First-principles data

At the PBE level, SnSiO4 (P21) (-0.75% uniaxial strain along [001]) shows a CBM effective mass of 0.62 mₑ.
According to PBE, MgMoO6Pb2 (#87) (biaxially strained by -2% in the (001) plane) has a CBM effective mass of 1.07 mₑ.
According to PBEsol, Ba2BiO6Ta (#38) (remark: doubtful) has a CBM effective mass of 7.40 mₑ.
At the r2SCAN level, F6InLi3 (#225) shows a CBM effective mass of 0.70 mₑ.
According to WC, SnGeSeTe (R3m) has a CBM effective mass of 0.29 mₑ.
At the PBE level, Sn3GeO8 (Cmmm) (-2% uniaxial strain along [001]) shows a CBM effective mass of 0.18 mₑ.
At the PBE level, yttrium orthotantalate (YTaO4) (#115) (remark: doubtful) shows a CBM effective mass of 0.65 mₑ.
At the PBEsol level, KBaHfNbO6 (F-43m) shows a CBM effective mass of 0.49 mₑ.
According to r2SCAN, O9Pb3SnTi2 (#123) (external pressure of 12 GPa) has a CBM effective mass of 0.71 mₑ.
According to PBEsol, Cd5MgS3Se3 (#156) has a CBM effective mass of 0.10 mₑ.
At the PBE level, InGaAlP3 (P3m1) shows a CBM effective mass of 0.11 mₑ.
At the PBEsol level, ordered Ge0.5Si0.5O2 (#82) shows a CBM effective mass of 0.56 mₑ.
According to PBE, ordered Hf0.5Zr0.5GeO4 (#82) (biaxially strained by -0.8% in the (001) plane) has a CBM effective mass of 0.77 mₑ.
At the AM05 level, Ag2GePbTe4 (#40) (biaxially strained by -0.8% in the (001) plane) shows a CBM effective mass of 0.35 mₑ.
According to LDA, chalcopyrite magnesium silicon diphosphide (#122) ((001) biaxial strain, ε∥ = +3%, ε⊥ = 0) has a CBM effective mass of 0.36 mₑ.
At the RPBE level, ordered Ge0.25Si0.75O2 (#5) (under uniaxial strain of -1% in the [010] direction) shows a CBM effective mass of 0.66 mₑ.